Calculated properties

DFT (PBEsol) run on monoclinic Y3Sc3P2As3Sb in #8 finished: vL (polycrystal) = 5.509 km s⁻¹, transverse acoustic velocity vT in polycrystalline form = 3.197 km s⁻¹, Debye temperature from elastic constants = 376.9 K
DFT (PBEsol) run on Ca3Y3P3TeS2 in Cm finished: vL (polycrystal) = 5.671 km s⁻¹, transverse acoustic velocity vT in polycrystalline form = 3.386 km s⁻¹, Debye temperature from elastic constants = 387.9 K
DFT (PBEsol) run on tetragonal MnNi2Cu intermetallic in #139 finished: vL (polycrystal) = 5.806 km s⁻¹, transverse acoustic velocity vT in polycrystalline form = 3.086 km s⁻¹, Debye temperature from elastic constants = 461.4 K
DFT (r2SCAN) run on monoclinic Ca2MgHg3O6 (calcium magnesium mercury oxide) in #12 finished: vL (polycrystal) = 4.006 km s⁻¹, transverse acoustic velocity vT in polycrystalline form = 1.715 km s⁻¹, Debye temperature from elastic constants = 229.8 K
DFT (PBEsol) run on WIr3Co2 in C2/m finished: vL (polycrystal) = 5.436 km s⁻¹, transverse acoustic velocity vT in polycrystalline form = 3.072 km s⁻¹, Debye temperature from elastic constants = 430.6 K
DFT (PBEsol) run on orthorhombic Mo3WRu10Cu2 intermetallic in #44 finished: vL (polycrystal) = 6.464 km s⁻¹, transverse acoustic velocity vT in polycrystalline form = 3.519 km s⁻¹, Debye temperature from elastic constants = 489.9 K
DFT (PBEsol) run on orthorhombic MnFe3Co intermetallic in #44 (remark: doubtful) finished: vL (polycrystal) = 7.005 km s⁻¹, transverse acoustic velocity vT in polycrystalline form = 4.207 km s⁻¹, Debye temperature from elastic constants = 639.6 K
vdW-DF run on cubic lead(II) metasilicate (PbSiO3) in #221 finished: vL (polycrystal) = 6.130 km s⁻¹, transverse acoustic velocity vT in polycrystalline form = 3.545 km s⁻¹, Debye temperature from elastic constants = 526.9 K
DFT (PBEsol) run on cubic CaYIr intermetallic in #216 finished: vL (polycrystal) = 3.746 km s⁻¹, transverse acoustic velocity vT in polycrystalline form = 1.724 km s⁻¹, Debye temperature from elastic constants = 196.9 K
MACE-MPA-0+D3(BJ) (machine-learned potential) run on Al4In2PSb5 in Aem2 finished: vL (polycrystal) = 4.373 km s⁻¹, transverse acoustic velocity vT in polycrystalline form = 2.237 km s⁻¹, Debye temperature from elastic constants = 243.0 K
DFT (PBEsol) run on Cu8LiZn5 in C2/m finished: vL (polycrystal) = 4.735 km s⁻¹, transverse acoustic velocity vT in polycrystalline form = 2.268 km s⁻¹, Debye temperature from elastic constants = 331.1 K
PET-OMAD-S (machine-learned potential) run on monoclinic Sn6Si3Ge in #8 finished: vL (polycrystal) = 4.025 km s⁻¹, transverse acoustic velocity vT in polycrystalline form = 2.152 km s⁻¹, Debye temperature from elastic constants = 234.8 K
MACE-MPA-0 (machine-learned potential) run on cubic Ba3AlO (barium aluminum oxide) in #221 finished: vL (polycrystal) = 3.586 km s⁻¹, transverse acoustic velocity vT in polycrystalline form = 2.108 km s⁻¹, Debye temperature from elastic constants = 216.9 K
hybrid DFT (HSE06) run on cubic In6Al2PtO8 (indium aluminum platinum oxide) in #225 finished: vL (polycrystal) = 5.699 km s⁻¹, transverse acoustic velocity vT in polycrystalline form = 2.991 km s⁻¹, Debye temperature from elastic constants = 409.0 K
DFT (PBEsol) run on monoclinic CsRbAg6Te2S2 in #8 finished: vL (polycrystal) = 2.088 km s⁻¹, transverse acoustic velocity vT in polycrystalline form = 1.200 km s⁻¹, Debye temperature from elastic constants = 124.5 K
DFT (PBEsol) run on orthorhombic MgCd3S3Se in #47 finished: vL (polycrystal) = 4.850 km s⁻¹, transverse acoustic velocity vT in polycrystalline form = 2.636 km s⁻¹, Debye temperature from elastic constants = 323.1 K
DFT (PBEsol) run on monoclinic La2Cu2Al3Ga3 intermetallic in #5 finished: vL (polycrystal) = 5.210 km s⁻¹, transverse acoustic velocity vT in polycrystalline form = 3.062 km s⁻¹, Debye temperature from elastic constants = 380.2 K
DFT (PBEsol) run on orthorhombic In3GaAsPSb2 in #38 finished: vL (polycrystal) = 3.955 km s⁻¹, transverse acoustic velocity vT in polycrystalline form = 2.147 km s⁻¹, Debye temperature from elastic constants = 231.9 K
DFT (PBEsol) run on Mg3CdSeTe3 in Amm2 finished: vL (polycrystal) = 3.663 km s⁻¹, transverse acoustic velocity vT in polycrystalline form = 1.732 km s⁻¹, Debye temperature from elastic constants = 183.1 K
DFT (LDA) run on tetragonal AlGaTe5 (aluminum gallium telluride) in #82 finished: vL (polycrystal) = 3.072 km s⁻¹, transverse acoustic velocity vT in polycrystalline form = 1.922 km s⁻¹, Debye temperature from elastic constants = 204.9 K
HISS run on Ba3Zn2NiO6 in C2 finished: vL (polycrystal) = 5.069 km s⁻¹, transverse acoustic velocity vT in polycrystalline form = 2.590 km s⁻¹, Debye temperature from elastic constants = 338.8 K
PET-OMat-S (machine-learned potential) run on cubic aluminium monosulfide (AlS) in #225 finished: vL (polycrystal) = 6.399 km s⁻¹, transverse acoustic velocity vT in polycrystalline form = 2.579 km s⁻¹, Debye temperature from elastic constants = 333.9 K
DFT (PBEsol) run on Fe2CoNi3 in Cmmm finished: vL (polycrystal) = 6.381 km s⁻¹, transverse acoustic velocity vT in polycrystalline form = 3.476 km s⁻¹, Debye temperature from elastic constants = 524.2 K
DFT (PBEsol) run on orthorhombic Zn2HfO4 (zinc hafnium oxide) in #55 finished: vL (polycrystal) = 5.734 km s⁻¹, transverse acoustic velocity vT in polycrystalline form = 2.799 km s⁻¹, Debye temperature from elastic constants = 413.3 K
SevenNet-l3i5 (machine-learned potential) run on Ge3Sn3Si2 in Cm finished: vL (polycrystal) = 4.224 km s⁻¹, transverse acoustic velocity vT in polycrystalline form = 2.095 km s⁻¹, Debye temperature from elastic constants = 234.7 K
DFT (PBEsol) run on monoclinic CoPd2Se4 (cobalt palladium selenide) in #12 finished: vL (polycrystal) = 4.401 km s⁻¹, transverse acoustic velocity vT in polycrystalline form = 1.976 km s⁻¹, Debye temperature from elastic constants = 256.2 K
DFT (r2SCAN) run on cubic magnesium methanide (Mg2C) in #225 finished: vL (polycrystal) = 9.255 km s⁻¹, transverse acoustic velocity vT in polycrystalline form = 5.921 km s⁻¹, Debye temperature from elastic constants = 817.8 K
DFT (PBEsol) run on monoclinic Y4Se3STe2 in #5 finished: vL (polycrystal) = 3.909 km s⁻¹, transverse acoustic velocity vT in polycrystalline form = 2.177 km s⁻¹, Debye temperature from elastic constants = 231.2 K
MACE-MPA-0+D3(BJ) (machine-learned potential) run on cubic LiNbIrAl intermetallic in #216 finished: vL (polycrystal) = 5.957 km s⁻¹, transverse acoustic velocity vT in polycrystalline form = 3.325 km s⁻¹, Debye temperature from elastic constants = 455.5 K
PET-OMat-S (machine-learned potential) run on B2 YRh finished: vL (polycrystal) = 4.572 km s⁻¹, transverse acoustic velocity vT in polycrystalline form = 2.352 km s⁻¹, Debye temperature from elastic constants = 287.9 K
DFT (PBEsol) run on tetragonal Ta8V3Mo intermetallic in #107 finished: vL (polycrystal) = 4.510 km s⁻¹, transverse acoustic velocity vT in polycrystalline form = 2.101 km s⁻¹, Debye temperature from elastic constants = 277.6 K
DFT (r2SCAN) run on tetragonal FeNi4 intermetallic in #87 finished: vL (polycrystal) = 6.140 km s⁻¹, transverse acoustic velocity vT in polycrystalline form = 3.271 km s⁻¹, Debye temperature from elastic constants = 492.5 K